First-principles data

When Al(C₂H₅)₂(acac) on Al-terminated Ni₂Al₃(101̄1) (acac: acetylacetonate) is calculated with rev-vdW-DF2 (remark: this method missed its lab check), the energy of adsorption (negative = exothermic) is -2.77 eV and the formation energy referenced to solid Al and gas-phase CH₄, H₂O and H₂ is 3.47 eV.
We ran r2SCAN+rVV10 on the reaction Ga(C2H5)3(g) + H* → Ga(C2H5)2* + C2H6(g) (exchange with a surface group; the molecule's C atom bonds to the surface group's H atom, and the rest of the molecule stays on the surface) at a surface Al atom on H-covered AlN(0001) (H on three top atoms in four, 1.00 nm² cell) (remark: not checked against measurements; a higher saddle may lie on the way; a lower path may exist; the saddle covers only a later part of the step) and found that its activation barrier from an intermediate is 2.14 eV and its apparent activation energy (TS relative to the separated reactants) is -0.92 eV.
When the reaction Ru(dmbd)(CO)3* → Ru(dmbd)(CO)2* + CO* on Ru(0001) precovered with 3.8 NH per nm² (1.59 nm² cell, dmbd: 2,3-dimethylbutadiene) is calculated with rev-vdW-DF2 (remark: this method missed its lab check on clean surfaces' barriers; a ligand is bound by another atom than usual), the energy barrier for the surface reaction from the adsorbed initial state is 0.27 eV.
When an ordered alloy with Si substituting for 1 of 8 N atoms in TiN (Fm3̄m) (neutral Ti8N7Si cell of symmetry Fm-3m, in tension along [100], other stresses relaxed) is calculated with DFT (r2SCAN), the true tensile stress at 1% strain is 4.53 GPa, the true tensile stress at 2.5% strain is 10.4 GPa, the true tensile stress at 5% strain is 18.1 GPa, the true tensile stress at 7.5% strain is 23.5 GPa, the true tensile stress at 10% strain is 27.0 GPa and the true tensile stress at 12.5% strain is 28.8 GPa.
When Al(C₂H₅)₃I* + Cu* → Al(C₂H₅)₂I* + Cu(C₂H₅)* on θ-CuAl₂(101) with mixed Al/Cu termination is calculated with harmonic transition-state theory on r2SCAN+rVV10//rev-vdW-DF2 (remark: the same calculation in rev-vdW-DF2 missed its lab check on barriers; a lower path, on which other bonds change too, may exist; only an estimate, as no saddle converged), the log10 of the forward rate constant in s⁻¹ at 200 °C, per site at unit coverages is 6.7, the log10 of the forward rate constant in s⁻¹ at 300 °C, per site at unit coverages is 7.7 and the log10 of the forward rate constant in s⁻¹ at 400 °C, per site at unit coverages is 8.4.
When a Br atom (no bond to the surface; accepting 3 H bonds from O) of reacted HBr (split into Br (with no bond to the surface) and H (on O)) on silicon (111) surface with one OH bonded to every outermost atom (coverage 0.87 × 10¹⁴ cm⁻²) is calculated with HSE06 ΔSCF on r2SCAN+rVV10 geometries (remark: its lab check passed, but had no case like this; an idealized termination; other products may be lower), the Br 3d5/2 BE (vs. E_vac of the adsorbate-free surface, one-point calibration to experiment) is 72.85 eV.
We ran r2SCAN+rVV10 on a free-standing (100) film of 6 cation layers cut from β (C2/m) Ga2O3 (indexed on a 12.2 × 3.0 × 5.8 Å cell, 2×1 cell, bare, doped with 1 Sn for Ga and 1 N for O per 35 Å² cell, dopants in the outermost cation layer) (remark: not checked against measurements) and found that its layer-resolved mean bond-vector change on doping, cation layer 1 from the dopant side is 0.11 angstrom, its layer-resolved mean bond-vector change on doping, cation layer 2 from the dopant side is 0.02 angstrom, its layer-resolved mean bond-vector change on doping, cation layer 3 from the dopant side is 0.00 angstrom, its layer-resolved mean bond-vector change on doping, cation layer 4 from the dopant side is 0.00 angstrom, its layer-resolved mean bond-vector change on doping, cation layer 5 from the dopant side is 0.00 angstrom and its layer-resolved mean bond-vector change on doping, cation layer 6 from the dopant side is 0.00 angstrom.
We ran r2SCAN+rVV10 on the Mo(110)/wz-Al₀.₆₇Sc₀.₃₃N(0001)/Mo(110) heterostructure under short-circuit conditions (8 cation planes thick, ordered alloy with zigzag chains of the rarer cation, bcc Mo strained to fit the film, abrupt single-domain model, with Ru in place of the metal of the electrode's first plane at its top interface, polarized toward the top interface, planes counted from the interface that the polarization points away from) (remark: not checked against measurements; an electrode reconstructed) and found that its out-of-plane polar cation–anion displacement δ_z in cation plane 1 is 0.54 angstrom, its out-of-plane polar cation–anion displacement δ_z in cation plane 2 is 0.51 angstrom, its out-of-plane polar cation–anion displacement δ_z in cation plane 3 is 0.51 angstrom, its out-of-plane polar cation–anion displacement δ_z in cation plane 4 is 0.52 angstrom, its out-of-plane polar cation–anion displacement δ_z in cation plane 5 is 0.52 angstrom and its out-of-plane polar cation–anion displacement δ_z in cation plane 6 is 0.52 angstrom.
When the (V(Mo) + Hᵢ) complex in molybdenite (MoS₂) (P6₃/mmc) (2H polytype, at the measured lattice, charge -3, Cs symmetry, local vibrational mode: the highest of 3, mainly a stretch of S-H) is calculated with RPBE (remark: the structure may be metastable in r2SCAN), the harmonic wavenumber ν̃ is 2484 1/cm.
We ran DFT (r2SCAN) on a substrate-free layer, 0.62 nm thick, parallel to the (110) plane of CoSi (P2₁3) (12 atomic layers, Si-terminated on both faces and cut 0.58 Å above the next Co/Si layer, ordered N adlayer of 3.7 atoms/nm² on the top face, 300 K, current along [001]) (remark: not checked against measurements; magnetic here, unlike the bulk, perhaps spuriously; functionals differ widely on its moments; the adsorbed layer is unstable against desorbing as molecules) and found that its G_ball/W (ΔE_F = -0.2 eV) is 1.55 G₀/nm, its G_ball/W (ΔE_F = -0.1 eV) is 1.64 G₀/nm, its G_ball/W (ΔE_F = +0.1 eV) is 1.22 G₀/nm and its G_ball/W (ΔE_F = +0.2 eV) is 1.76 G₀/nm.
We ran LAK on r2SCAN geometries on an O atom (bonded to 2 Ga and 1 Zn; to 3 Ga and 1 Zn without the defect; 3.80 Å from the defect) at an O vacancy holding two H (charge 0; as two H on metals; the missing O was bonded to 3 Ga; nearest metals Ga at 1.9 Å, Ga at 2.1 Å, Ga at 2.6 Å, Ga at 3.0 Å and Ga at 3.4 Å) in amorphous Ga-Zn oxide (Ga:Zn = 5:1) (remark: such values missed their lab check; a learned potential made the glass) and found that its nuclear quadrupole coupling constant C_Q of ¹⁷O is -2.69 MHz.
When Si on N's site next to Si on N's site in β-Si3N4 (P63/m) (charge +1, spin 1/2, on the N site with 3 Si at a mean 1.73 Å and the N site with 3 Si at a mean 1.73 Å, about C3 symmetry, nucleus: N with 3 Si at 1.72 to 1.74 Å, 3.15 Å from the atom with the most spin, mean of 6 alike) is calculated with hybrid DFT (HSE06) (remark: this charge is never the stable one), the ¹⁴N isotropic hyperfine coupling constant is 1.86 MHz, the ¹⁴N anisotropic hyperfine constant b (A∥ = a + 2b) is 0.93 MHz, the e²Qq/h (¹⁴N) is -2.13 MHz, the asymmetry parameter of the electric-field-gradient (EFG) tensor is 0.20, the spin density integrated over the atom's Voronoi cell is 0.016 electrons and the s-projected spin magnetization within the atom's PAW sphere is 0.001 electrons.
When co-substituted orthorhombic HfO₂ (space group Pbcn, No. 60) with 6.25% Al occupancy of the cation sites and 3.12% H occupancy of the anion sites (stress-free, Hf₃₀Al₂O₆₂H₂ SQS supercell, one configuration) is calculated with r2SCAN+rVV10, the effective coordination number of Al is 4.9, the average bond length l_av of Al is 1.888 angstrom, the effective coordination number of Hf is 5.8, the average bond length l_av of Hf is 2.077 angstrom, the effective coordination number of O is 2.9 and the average bond length l_av of O is 2.062 angstrom.
When the reaction NiCl₂* → NiCl* + Cl* on Ni/Si-terminated NiSi(111) precovered with 6.9 Cl per nm² (1.16 nm² of surface per periodic cell) is calculated with harmonic transition-state theory on optB88-vdW//rev-vdW-DF2 (remark: the same calculation in rev-vdW-DF2 missed its lab check on clean surfaces' barriers; the layer rearranges into a higher form than its reference, and a lower one may exist; the saddle has no imaginary mode on a rigid slab), the log10 of the forward rate constant in s⁻¹ at 200 °C is 6.9, the log10 of the forward rate constant in s⁻¹ at 300 °C is 7.9, the log10 of the forward rate constant in s⁻¹ at 400 °C is 8.6 and the log10 of the reverse rate coefficient in s⁻¹ per surface site at 300 °C, for unit coverages of the reacting species is 2.6.
When F₂ on hydroxylated β-Ga₂O₃(010) carrying 5.8 on-top and 5.8 bridging OH groups per square nanometre (coverage 0.73 per nm², reacted: split into OHF (with OH from the surface, unbound) and F (on Ga), 1 F-F bond opened) is calculated with ωB97M-V//r2SCAN+rVV10 (remark: not checked against measurements; other products may be lower), the energy of reactive adsorption from the gas phase, negative for exothermic adsorption is -2.37 eV.
We ran PBE0-D3(BJ) on r2SCAN+rVV10 geometries on the reaction Sr-O + HF → Sr-F + H-O of one molecule with one Sr-O bond in amorphous SrTiO3 (at one 2.66 Å bond picked as typical, with the attacked Sr bonded to 6 O, and the leaving O to 1 Ti and 3 Sr at angles of 96°, 98° and 107° to the bond) (remark: a learned potential made the glass) and found that its calculated E_LUMO − E_HOMO at Γ for the starting cell without the molecule is 5.25 eV.
We ran DFT-PBEsol on Hf₀.₅Zr₀.₅O₂ in the antipolar Pbca structure, dual-substituted on the cation sublattice with 9.38% Ga and 9.38% P (stress-free, Hf₁₃Zr₁₃Ga₃P₃O₆₄ SQS supercell, one configuration) (remark: not checked against measurements) and found that its energy relative to the monoclinic phase is 158.4 meV per formula unit.
We ran r2SCAN+rVV10 with HSE06 band edges on Co(Hf) in CdI2-type HfS₂ (remark: this method missed its lab check on levels) and found that its ZPL (e⁻ capture at q = 0) is 1.52 eV, its relaxation energy E_rel (electron capture, initial charge 0) is 0.30 eV, its average phonon energy ⟨ħω⟩ for electron trapping at a defect of charge 0 is 29 meV, its lower bound on the electron–phonon coupling strength (Huang–Rhys S) for electron capture at defect charge 0 is 10.3, its classical energy barrier to non-radiative electron capture by the defect in charge state 0 is 1.23 eV and its photoluminescence linewidth at room temperature for recombination of a conduction-band electron with the defect in charge state 0 is 0.31 eV.
We ran DFT (r2SCAN) on vacancy-compensated La-doped Hf₀.₇₅Zr₀.₂₅O₂ in the antipolar Pbca structure, 12.5% La on cation sites, 3.12% V_O on O sites (stress-free, Hf₂₁Zr₇La₄O₆₂ SQS supercell, one configuration) (remark: not checked against measurements) and found that its calculated band gap (counting any defect levels) is 4.3 eV.
We ran r2SCAN+rVV10 on the band of the O-H stretch of hydrogen-bonded OH bonded to Ge (the higher in wavenumber of 2 such; one mode per cell) at the reacting site before the step Ge-O-H* + HfCl4 → Ge-O-HfCl3* + HCl (earlier: GeCl4 binds at O-H and loses Cl as HCl, then H2O replaces the grafted group's Cl with OH, releasing HCl (three times)) on α-cristobalite SiO₂(101) surface with 4.9 single silanol groups per nm² (cell covering 1.6 square nanometres) (remark: not checked against measurements) and found that its IR intensity per cell with the field normal to the surface is 99 km/mol.
We ran hybrid DFT (HSE06) on As substitutional at the W site of freestanding single-layer 2H-WSe₂ (remark: a charge is only barely stable; such values missed their lab check) and found that its (0/+1) thermodynamic transition level above the valence band edge is 0.13 eV, its (0/+1) thermodynamic transition level below the conduction band edge is 1.95 eV and its (+1/0) charge transition level relative to the vacuum level is -5.34 eV.
When InGaZnO4 (R3m) with Hf on 4% of the In sites (4.9×10²⁰ cm⁻³) (crystal with Ga and Zn in separate layers, periodic array of neutral dopants, at the undoped r2SCAN lattice, site symmetry 3m, no spin-orbit coupling) is calculated with LAK on r2SCAN geometries (remark: not checked against measurements; another form is close in energy, and other methods may prefer it), the Fermi energy measured from the bottom of the conduction band in the dopant-free host with as many added electrons and a uniform neutralizing background is 0.763 eV.
We ran ωB97M-V//r2SCAN+rVV10 on the reaction AlCl3(PMe3)* + 3 H* (on O) → Al vacancy holding 3 H + AlCl3(PMe3)(g) at a top Al atom (originally bonded to 3 O) on pristine amorphous Al₂O₃ surface (simulation cell with a 1.11 nm² cross-section parallel to the surface) (remark: not checked against measurements; a state may be metastable; one patch of a glass that a learned potential made) and found that its etch product desorption energy is 2.72 eV.
When nitrogen on the oxygen site near the interface of a-SiO₂ on a-InGaZnO₄ (site with 1 Ga and 2 In neighbors in amorphous InGaZnO₄, 1.3 Å away from interface 1) is calculated with HISS (remark: one site in one model; a metastable level in HSE06; includes a wider rearrangement of the stack; not converged with the cell's size; the same calculation in HSE06 missed its lab check), the trap energy E_T − E_V for the +3/+2 transition, with respect to the a-InGaZnO₄ valence band is 2.52 eV and the trap energy E_T − E_V for the +2/+1 transition, with respect to the a-InGaZnO₄ valence band is 2.41 eV.